According to hybrid DFT (HSE06), HfGeW2Si2 in Amm2 has a formation energy of 0.1 eV per atom.

According to SevenNet-l3i5+D3(BJ) (machine-learned potential), C6H14N4O4S2 in P-1 (remark: doubtful: it relaxed to a cell whose proportions differ from the given one's by over 8%) has a formation energy of -0.4 eV per atom.

According to revTPSS, Sc2SnGeO5 in P3m1 (remark: doubtful: it includes the strain energy of another functional's geometry) has a formation energy of -2.2 eV per atom.

According to SCAN+rVV10, Zn7Se6Te in R3m (remark: doubtful: it includes the strain energy of another functional's geometry) has a formation energy of -0.7 eV per atom.

According to DFT (PBEsol), RhFeSrAs2 in F222 (F222 order) (remark: doubtful: it relaxed to a cell whose proportions differ from the given one's by over 8%) has a formation energy of -0.7 eV per atom.

At the RPA@r²SCAN level, V2Ta5 in R-3m shows a formation energy of 0.0 eV per atom.

According to hybrid DFT (HSE06), AlAg2AuSc4 in R-3m has a formation energy of -0.5 eV per atom.

At the DFT (PBEsol) level, ScRb2SbTe4 in P2/m shows a formation energy of -0.9 eV per atom.

According to AM05, Ti2InGa in P4/mmm (remark: doubtful: it includes the strain energy of another functional's geometry) has a formation energy of -0.4 eV per atom.

According to SevenNet-l3i5 (machine-learned potential), FeCo4Pt6Cu in Pmm2 has a formation energy of -0.1 eV per atom.

At the DFT (r2SCAN) level, CdPt2Cr in P4/mmm shows a formation energy of -0.4 eV per atom.

At the hybrid DFT (HSE06) level, calcium thiogallate (CaGa2S4) in I4/m (remark: doubtful: it includes the strain energy of another functional's geometry) shows a formation energy of -1.2 eV per atom.

At the DFT (r2SCAN) level, ReRb2CsO4 in P-42c shows a formation energy of -1.8 eV per atom.

At the hybrid DFT (HSE06) level, Ga4InHgTe8 in P-42m (remark: doubtful: it includes the strain energy of another functional's geometry) shows a formation energy of -0.4 eV per atom.

According to r²SCAN+rVV10, ordered Zn0.8Hg0.2Se0.2Te0.8 in I4mm has a formation energy of -0.3 eV per atom.

According to PET-OMat-S (machine-learned potential), Sn2Mn2Lu in I4/mmm (remark: not the ground state) has a formation energy of -0.1 eV per atom.